Simulation summary

dissociation of adsorbed MoOCl<sub>3</sub> into adsorbed MoOCl<sub>2</sub> and Cl on Mo/N-terminated β-Mo<sub>2</sub>N(001) by harmonic transition-state theory on optB88-vdW//rev-vdW-DF2 (remark: the same calculation in rev-vdW-DF2 missed its lab check on barriers; it probably has a faster way to split) => 200 °C forward rate constant, log10(k/s⁻¹) 9.0, 300 °C forward rate constant, log10(k/s⁻¹) 9.7, 400 °C forward rate constant, log10(k/s⁻¹) 10.2, log10 of the site-normalized backward rate constant in s⁻¹ at unit coverages, 300 °C 10.3, log10 of the reaction probability per incident gas molecule at 300 °C 0.0
Si<sub>0.5</sub>Ge<sub>0.5</sub>(100)(2×1) surface with one hydrogen atom bonded to each end of every dimer, surface Ge atom (bonded to H and 2 Ge, and to N of the adsorbate; level with the adsorbate-free surface's top heavy atom) beside reacted NF3 (split into F2N (on Ge) and F (on Si)), coverage 0.82 per nm² by PBEsol ΔSCF on r2SCAN+rVV10 geometries (remark: one random arrangement of the alloy; a 3p hole stands in for the 3d one; other products may be lower) => Ge 3d5/2 core-electron binding energy (CEBE) from the adsorbate-free substrate's vacuum level on a scale anchored to one measured line 34.24 eV, Ge 3d5/2 CLS relative to the substrate component 0.56 eV